{"formula": "H interstitial near the interface of pseudomorphic Al₀.₂₅Ga₀.₇₅N with GaN(0001)", "case": "5.2 Å into the Al0.25Ga0.75N from interface 2, the N face, (000-1), of GaN against Al0.25Ga0.75N, bonded to 1 Ga + 1 N at charge +1, bonded to 3 Ga at charge -1", "xc": "HISS", "remark": "one site in one model; a metastable level in HSE06; the same calculation in HSE06 missed its lab check", "transition level above valence band of GaN (0/-1) [eV]": 2.27}
{"formula": "N vacancy with added F near the interface of SiO2 on the polar faces of GaN", "case": "1.3 Å deep in GaN, interface 1, Ga-face (0001) GaN/SiO₂", "xc": "hybrid DFT (HSE06)", "remark": "one site in one model; a metastable level; its depth differs with its charge; this method missed its lab check", "transition level above valence band of GaN (+2/+1) [eV]": 2.19, "transition level above valence band of GaN (+1/0) [eV]": 2.06}
{"formula": "Ga vacancy near the interface of Al2O3 on GaN(0001)", "case": "depth 6.1 Å in GaN, interface 1 = Ga-polar (0001) GaN meeting Al₂O₃, 4 N nearest neighbours", "xc": "HISS", "remark": "one site in one model; a metastable level in HSE06; a broken-symmetry spin state; the same calculation in HSE06 missed its lab check", "transition level above valence band of GaN (+1/0) [eV]": 1.30}
{"formula": "Ga3≡N• dangling bond near the Si₃N₄/polar GaN interfaces", "case": "1.0 Å deep in GaN, interface 2, N-face (0001̄) GaN/Si₃N₄", "xc": "hybrid DFT (HSE06)", "remark": "one site in one model; this method failed its lab check on Si and SiC", "transition level above valence band of GaN (0/-1) [eV]": 1.38, "transition level below conduction band of GaN (0/-1) [eV]": 1.83, "transition level above valence band of amorphous Si3N4 (0/-1) [eV]": 1.10, "transition level below conduction band of amorphous Si3N4 (0/-1) [eV]": 3.35}